Calculated properties

Compound & Space group & Method & Remark & Excess enthalpy over a mechanical mixture of I4/mmm Sc₂InN₃ and I4/mmm Sc₂AlN₃ [meV atom⁻¹] \\
\hline
Sc4AlInN6 & Cmmm & PET-OMat-S+D3(BJ) (machine-learned potential) & doubtful: the cell and its end members may not have kept one structure & 20.47 \\